First-principles data

## wurtzite-type ZnO with manganese substituted on 4.17% of the cation sites, fully relaxed, one Zn46Mn2O48 SQS, lowest unconstrained polarization switching pathway found for 48 f.u.
GGA-PBEsol results
remark: not checked against measurements
energy barrier for polarization reversal: 57.1 meV per formula unit

## Rh1 Si1 (space group Pnma), Sb solute, chemical potentials bounded by the elemental phases or spontaneous vacancy formation, competing compounds not considered
RPBE on r²SCAN geometries results
remark: the same calculation in r2SCAN missed its lab check
Rh-rich equilibrium activation enthalpy of diffusion via V_Si, with its most stable site as the zero of energy: 2.25 eV
equilibrium activation energy Q for diffusion via Si vacancies in the Si-rich limit, measured from its lowest-energy site: 3.83 eV

## the reaction Ir(CH2CHCHCH2)(Cp)* → Ir(CH2CHCHCH)(Cp)* + H* on Ir(100)
harmonic transition-state theory on rev-vdW-DF2 results
remark: this method missed its lab check on barriers
base-10 logarithm of the forward reaction rate constant in s⁻¹ at 200 °C: -0.8
base-10 logarithm of the forward reaction rate constant in s⁻¹ at 300 °C: 1.7
base-10 logarithm of the forward reaction rate constant in s⁻¹ at 400 °C: 3.4
log₁₀(k_−1/s⁻¹), reverse step, per site with θ = 1 for each reacting adsorbate, T = 300 °C: -31.3
log10 of the reaction probability per gas-surface collision at 300 °C: -2.5

## In-Ga-Zn oxide (amorphous, 3:2:1 metal atomic ratio), Zn atom (bonded to 4 O at 1.94 to 2.24 Å), quenched, defect-free, sample ID 4
HSE06 on r²SCAN geometries results
remark: such values missed their lab check; a learned potential made the glass
C_Q (e²qQ/h) of ⁶⁷Zn: 18.2 MHz